Crystal & Space group & System & Theory & Remark & Result \\
\hline
γ-MoC & - & $\mathrm{Si_{C}}$, site fraction 1/18 & PET-OMat-S (machine-learned potential) & - & substitution energy 2.62 eV \\
(110) TiNiAl$_2$ surface & P4/mmm & 4.0 Å slab & LDA & doubtful: it includes the strain energy of another functional's geometry & surface energy 1.96 J/m2 \\
Ge$_2$SeTe & Pmc2$_1$ & 2D form, number of layers: 2 & r2SCAN+rVV10 & doubtful: the cells may differ in a second way, such as a distortion that only some of them made, so their differences needn't come from the stated change & ionization energy 4.36 eV \\
Ta$_2$RuNiSn$_2$ & I-42d & - & HSE12s & - & bulk modulus 180 GPa \\
ScIn$_2$Ga$_3$N$_6$ & P3m1 & $\mathrm{Pb_{Ga}}$ (site 2 of 3), 16.7% Pb doping & HSE06 & - & computed gap between filled and empty levels 0.000 eV \\
MnFe2Cd & P4/mmm & Mo substituting for Mn, 1 in 8 & PBEsol & doubtful & substitution energy 0.35 eV \\
BaSr & Fd-3m & (110) surface, 10.1 Å film & r2SCAN+SOC & - & surface energy 0.34 J/m2 \\
RbGa$_2$F$_7$ & Cmmm & - & PBEsol & - & volume 12.7 Å³/atom \\
Hf2TiSnS4Se4 & C2/m & - & vdW-DF-C09 & doubtful: it includes the strain energy of another functional's geometry & energy of mixing from HfTiS2Se2 and HfSnS2Se2 in the P2/m structure 20.80 meV/atom \\
La$_3$P$_2$ & R-3m & neutral $\mathrm{V_{P}}$, supercell size: 35 atoms, chemical potential limit: P-rich & PBEsol & - & defect formation energy 3.82 eV \\
Tl$_4$PbTe$_3$ & I4/mcm & $\mathrm{Br_{Te}}$ (8-fold site), site fraction 1/12 & PBEsol & doubtful & substitution energy -0.57 eV \\
Sn$_2$SiGe$_3$ & P1 & - & HSE06 & - & computed gap between filled and empty levels 0.041 eV \\
MgSc$_2$Zr & P4/mmm & $\mathrm{Hf_{Zr}}$, site fraction 1/8 & OFR2 & - & density of states within about 0.4 eV of the Fermi level 1.075 states/eV per atom \\
Zr$_2$Cu$_2$Zn & P4/mbm & $\mathrm{In_{Zn}}$, site fraction 1/6 & r²SCAN & - & lattice constant a 6.925 Å; lattice constant c 3.563 Å; mean distance from the doped site to its 4 nearest neighbours 2.764 Å; change in volume per atom 1.081 % \\
SrCaCu2P2 & P-3m1 & (11-20) surface, 8.0 Å film & PBEsol & - & surface energy 1.12 J/m2 \\
(100) Ti$_6$CoCu surface & I4/mmm & 4.2 Å slab & r2SCAN+rVV10 & - & density of states within about 0.2 eV of the Fermi level 1.125 states/eV per atom \\
HfTi$_3$Mo$_4$C$_8$ & P2/m & neutral $\mathrm{V_{C}}$ (site 1 of 3), 32 atoms/cell & r2SCAN+SOC & - & density of states within about 0.4 eV of the Fermi level 0.329 states/eV per atom \\
KInTe2 & I4/mcm & neutral Te-on-In antisite, 32-atom cell, from the pure elements & SevenNet-0 (machine-learned potential) & - & defect formation energy 1.14 eV \\
(11-20) Sc$_4$Au$_3$In surface & R-3m & 4.8 Å slab & HSE06 & doubtful: it includes the strain energy of another functional's geometry & surface energy 1.16 J/m2 \\
Ga$_8$P$_7$As & P1 & neutral $\mathrm{V_{Ga}}$ (site 2 of 8), 32-atom cell, chemical potentials of the pure elements & PBEsol & doubtful & defect formation energy 4.20 eV \\
Ba$_2$SrRuSb$_2$O$_6$ & P-3m1 & - & SCAN & - & density of states within about 0.4 eV of the Fermi level 0.282 states/eV per atom \\
Y2C & - & (11-20) film, about 7 Å thick & r2SCAN+SOC & - & density of states within about 0.2 eV of the Fermi level 0.754 states/eV per atom \\
GeSnSiC$_3$ & P1 & - & HSE06 & doubtful: it includes the strain energy of another functional's geometry & energy of formation 0.66 eV/atom \\
Mg$_2$GeO$_4$ & Fd-3m & $\mathrm{Si_{O}}$, site fraction 1/32 & WC & doubtful: it includes the strain energy of another functional's geometry & substitution energy 9.35 eV \\